## rhombohedral Sr3TaO8P (space group No. 160)
hybrid DFT (HSE06) results
computed least direct gap: 6.41 eV